Computed values

orthorhombic CsPbCl3 in Pnma was studied in r2SCAN+rVV10, where its highest phonon frequency equals 251 cm-1, its mean phonon frequency equals 91 cm-1, its Debye temperature of the mean phonon frequency equals 175 K, its widest phonon gap equals 8 cm-1, its zero point energy equals 16.9 meV/atom and its isochoric specific heat at 298 K equals 0.273 J/(g K). Experiment gives CsPbCl3 (cubic perovskite, Pm-3m) a Debye temperature of 119 K (single crystal, 323 K, from elastic constants, isotropic Hill average from single-crystal elastic constants, ultrasonic pulse).